| Crystal | Space group | System | Functional | D(E) averaged from about 0.2 eV below to about 0.2 eV above EF [states/eV per atom] |
|---|---|---|---|---|
| tetragonal Ca4Mg | I4/m, No. 87 | (100) facet, 9.6 Å film | DFT (r2SCAN) | 1.123 |